Ru(0001), with a full layer of H in fcc hollows, surface Ru atom (bonded to 2 H and 9 Ru, and to O of the adsorbate; level with the adsorbate-free surface's top heavy atom) beside intact adsorbed SO2, coverage 0.99 per nm² by RPBE ΔSCF on r2SCAN+rVV10 geometries (remark: a bond of the surface opens) → E_B(Ru 3d5/2) (E_F = 0, calibrated to one experimental line) 279.98 eV, Ru 3d5/2 BE shift from the substrate signal -0.02 eV